Simulation summary

1. CsRbK2OI2 (space group I4mm), neutral O interstitial, 35-atom cell, from the pure elements: LDA (remark: doubtful: it includes the strain energy of another functional's geometry) defect formation enthalpy ΔHf -1.3 eV
2. NbOBr2 (space group C2), sheet, 1 layer: r2SCAN+D3(BJ) cleavage energy 0.2 J m⁻²
3. red lead (Pb₃O₄), O-site As (site 1 of 2), 1 in 16: rVV10 net spin magnetisation per cell 0.999 Bohr magnetons, largest local magnetic moment (spin contribution) 0.270 Bohr magnetons
4. monoclinic Y₂Zr₂N₃ (space group C2/m, #12): r2SCAN mean density of states in a window of roughly ±0.2 eV centred on EF 0.346 states/eV per atom
5. monoclinic Hf₃TaSe₄Te₄ (space group Cm, #8), nanosheet, 2 layers: MS1 mean density of states in a window of roughly ±0.2 eV centred on EF 0.366 states/eV per atom
6. tetragonal La₅YAg₄ (space group P4/mmm, #123): r2SCAN ΔHf -0.2 eV/atom
7. orthorhombic SrZrSe₃ (space group Pnma, #62): HSE06 lattice constant a 9.014 Å, cell length b 3.977 Å, lattice constant c 14.55 Å, mass density 5.295 g/cm³, mean distance to the closest neighbouring atom 2.751 Å, shortest interatomic distance 2.578 Å
8. orthorhombic Mo₄C₃Si (space group Pmm2, #25), Si-site Ga, 1 in 4: PET-OMat-S (machine-learned potential) substitution energy E_sub 1.4 eV